Simulation summary

At the DFT (r2SCAN) level, Cd substituting for Ga in Ga2Zn2CaBa (P-3m1) (1-in-8 replacement) shows a lattice parameter along the a axis of 4.605 Å, a c of 8.025 Å, an average distance from the dopant site to its 3 nearest neighbors of 2.754 Å and a change in cell volume per atom of 1.411 %. At the DFT (PBEsol) level, Co6BSi2 (P-62m) shows a lattice parameter along the a axis of 6.235 Å, a c of 2.609 Å, a density ρ of 7.953 g/cm^3, an average nearest-neighbour interatomic distance of 2.187 Å and an average distance from Si to its 11 nearest neighbors of 2.398 Å.